Calculated properties

With DFT-LDA, we obtain for KNaAu2Se2 [Amm2, #38] (remark: doubtful: it includes the strain energy of another functional's geometry) a ΔEf of -0.6 eV/atom.
With WC, we obtain for TiRh2Zn [Fm-3m, #225] a ΔEf of -0.8 eV/atom.
Calculations on Zn5S2Se2Te [R3m, #160] with r²SCAN+D3(BJ) yield a ΔEf of -0.8 eV/atom.
Calculations on La2YSn [P4/mmm, #123] with r2SCAN meta-GGA yield a ΔEf of -0.5 eV/atom.
With PBEsol+D3(BJ), we obtain for Sr2SiO4 [I4/mmm, #139] (remark: doubtful: it includes the strain energy of another functional's geometry) a ΔEf of -3.0 eV/atom. Experiment gives Sr2SiO4 (phase not stated) a formation enthalpy of -2304.5 kJ/mol, or -3.4121 eV/atom (298 K).
Calculations on ZnSbSe [Pmn21] with DFT-LDA yield a ΔEf of -0.1 eV/atom.
Calculations on ZrZnIn2 [P4/mmm, #123] with optB88-vdW yield a ΔEf of -0.3 eV/atom.
With PET-OMat-S (machine-learned potential), we obtain for V2CIn [P63/mmc, #194] a ΔEf of -0.4 eV/atom.
Calculations on Ba2SH2 [I4/mmm] with PET-MAD-S 1.6 (machine-learned potential) yield a ΔEf of -1.3 eV/atom.
With DFT (PBEsol), we obtain for RbAgTe [P63/mmc, #194] a ΔEf of -0.6 eV/atom.
With WC, we obtain for PbCdSnSe3 [P3m1] (remark: doubtful: it includes the strain energy of another functional's geometry) a ΔEf of -0.5 eV/atom.
Calculations on PbGe2Cl6 [C2/m, #12] with DFT (PBEsol) yield a ΔEf of -0.9 eV/atom.
Calculations on Sr4Ga6O12Te [I-43m, #217] with MACE-MPA-0 (machine-learned potential) yield a ΔEf of -2.3 eV/atom.
With r2SCAN meta-GGA, we obtain for MnFe7N2 [I4/mmm] a ΔEf of -0.1 eV/atom.
With optPBE-vdW, we obtain for KRb2P [Fm-3m, #225] a ΔEf of -0.2 eV/atom.
Calculations on Rb2AcYTe3S [Pm, #6] with DFT (PBEsol) yield a ΔEf of -1.5 eV/atom.